DFT results

DFT (LDA) run on TiMnAlGa [I4/mmm] (remark: doubtful: it includes the strain energy of another functional's geometry) finished: enthalpy of mixing ΔH_mix from the P4/mmm end members TiMnAl2 and TiMnGa2 = -5.470 meV atom⁻¹